Computed values

* non-crystalline Al2O3 layer over a non-crystalline InGaZn4O7 underlayer, O atom (bonded to 2 Al at 1.80 to 1.88 Å and 1 Zn at 1.90 Å; 2.8 Å from the defect's centre; 0.1 Å into the amorphous InGaZn4O7 from the interface) at C on O's site with added H (charge +4; spin moment 1 μB; 1.6 Å into the amorphous InGaZn4O7 from the interface) in a stack: PBEsol ΔSCF on HSE06 geometries (remark: atoms' shifts narrowly missed their lab check; one small model of the interface; includes a wider rearrangement of the stack; a lower structure may be missing) initial-state part of the O 1s shift (relative to the mean line inside the amorphous InGaZn4O7 without the defect) -0.10 eV, final-state (screening) part of the O 1s shift (relative to the mean line inside the amorphous InGaZn4O7 without the defect) 0.90 eV
* iridium diphosphide (IrP2) (P2_1/c): rev-vdW-DF2 shortest Ir-Ir distance 2.873 Å, shortest Ir-P distance 2.334 Å, shortest P-P distance 2.237 Å
* CC(O)CHCO* dissociation into OCCHCO* and C* on Ru(10-11): optB88-vdW//rev-vdW-DF2 (remark: the same calculation in rev-vdW-DF2 missed its lab check) activation barrier from the adsorbed reactant 0.82 eV
* amorphous Ga2O3, O atom (bonded to 3 Ga; 3.12 Å from the defect) at an O vacancy holding one H (charge +1; as H on metal; the missing O was bonded to 3 Ga; nearest metals Ga at 1.8 Å, Ga at 2.0 Å, Ga at 2.9 Å, Ga at 3.0 Å and Ga at 3.4 Å): r2SCAN (remark: not checked against measurements; a learned potential made the glass; without the cell's charged background, about 0.2 eV higher per unit of positive charge; with the core hole its sign may differ) initial-state O 1s binding-energy shift (relative to its element's mean in the defect-free film) 0.90 eV, initial-state O 1s binding-energy shift (relative to the same atom without the defect) 0.26 eV
* AlP (F-43m), perfect screw dislocation, Burgers vector 1/2⟨110⟩, line along ⟨110⟩, core structure: glide set, reconstructed with a double period, dipole array with cores 19 Å apart: dielectric-dependent r2SCAN hybrid on r2SCAN geometries (remark: the same calculation in r2SCAN missed its lab check) core energy above that of the lowest structure in r2SCAN 0.042 eV/Å
* the gas-phase dissociative ionization e⁻ + Ir(allyl) → Ir⁺ + allyl + 2 e⁻: r2SCAN-D4//ωB97X-D3(BJ) (remark: not checked against measurements; includes a large, rough spin-orbit shift; a ground state's spin is unsure) thermochemical threshold energy at 0 K 11.92 eV
* alpha-quartz silicon(IV) oxide, Si vacancy, net spin moment: 0 μB for charge -2, 1 μB for charge -3: HISS (remark: a lower electronic state was found; an unsure charge correction; one vibration describes it poorly; such barriers missed their lab check, and real ones can be far lower) classical capture barrier from the configuration-coordinate curves (electron capture at charge -2) 0.25 eV
* gas-phase reaction LaCl3(CO) → LaCl3 + CO: PBE0-D3(BJ) (remark: not checked against measurements) bond dissociation enthalpy at 298 K 44.5 kJ/mol, reaction entropy at 298 K and 1 bar 132 J/(mol K)
* gas-phase reaction TiBr4 + SiH4 → TiHBr3 + SiH3Br: transition-state theory on CCSD(T)//PBE0-D3(BJ) (remark: not checked against measurements) log10 of the rate per molecule in s⁻¹ under 100 Pa of the co-reactant (200 °C) -10.2, log10 of the rate per molecule in s⁻¹ under 100 Pa of the co-reactant (300 °C) -7.8, log10 of the rate per molecule in s⁻¹ under 100 Pa of the co-reactant (400 °C) -6.1
* amorphous In-Ga-Zn-O (In:Ga:Zn = 5:1:6), O atom (bonded to 3 In; 3.38 Å from the defect) at interstitial H (charge +1; as a hydroxyl; nearest metals Zn at 2.4 Å, Zn at 2.6 Å, In at 2.7 Å, In at 2.9 Å and Zn at 3.0 Å): r2SCAN (remark: such values missed their lab check; a learned potential made the glass; the sign means little, as η is near 1) quadrupole coupling C_Q of ¹⁷O -3.15 MHz, field-gradient asymmetry η 0.99
* amorphous HfO2, reaction Hf-O + NH3 → Hf-NH2 + H-O of one molecule with one Hf-O bond, at one 2.04 Å bond picked as typical, with the attacked Hf bonded to 6 O, and the leaving O to 3 Hf at angles of 103° and 140° to the bond: PBE0-D3(BJ) on r2SCAN+rVV10 geometries (remark: the same calculation in r2SCAN+rVV10 missed its lab check on reaction energies; a learned potential made the glass; other bonds change too; the search is unsure in glasses with a metal; the attacked bond doesn't fully break; counted from a lower form of the glass) reaction energy (from the free gas and the empty glass, negative if favourable) 1.64 eV
* electron-impact dissociative attachment of TaO2Br gas forming TaOBr and O⁻: CCSD(T)//ωB97X-D3(BJ) (remark: not checked against measurements; a ground state's spin is unsure) thermochemical threshold energy at 0 K 5.65 eV